Calculated properties

crystal; symmetry; case; functional; result
AgTiSnS4; Imma; -2% uniaxial strain along [001]; PBEsol+DMFT; "max. long-lived d moment (PM state) 0.237 μ_B; maximum equal-time d-shell moment 1.486 μ_B; mass enhancement m*/m 1.195"
PdAuSn; R3m; -; PBEsol+DMFT; "max. long-lived d moment (PM state) 0.018 μ_B; maximum equal-time d-shell moment 0.668 μ_B; mass enhancement m*/m 1.009"
AuNi9Sn2; P4/mmm; on the lattice of Ni9InSn2; PBEsol+DMFT; "max. long-lived d moment (PM state) 0.299 μ_B; maximum equal-time d-shell moment 1.022 μ_B; mass enhancement m*/m 1.854"
Ba3Ni2O5; Immm; -; PBEsol+DMFT; "max. long-lived d moment (PM state) 1.790 μ_B; maximum equal-time d-shell moment 1.855 μ_B"
CoPd2Rh2; I4/mmm; -; PBEsol+DMFT; "max. long-lived d moment (PM state) 1.148 μ_B; maximum equal-time d-shell moment 1.811 μ_B; mass enhancement m*/m 1.959"
Mo2O3; R-3c; -1% uniaxial strain along [11-20]; PBEsol+DMFT; "max. long-lived d moment (PM state) 0.000 μ_B; maximum equal-time d-shell moment 1.626 μ_B; mass enhancement m*/m 1.137"
CrSn12; Im-3; -; PBEsol+DMFT; "max. long-lived d moment (PM state) 3.998 μ_B; maximum equal-time d-shell moment 4.142 μ_B"
AlCoCu; I4mm; -0.75% uniaxial strain along [100]; PBEsol+DMFT; "max. long-lived d moment (PM state) 0.180 μ_B; maximum equal-time d-shell moment 1.369 μ_B; mass enhancement m*/m 1.372"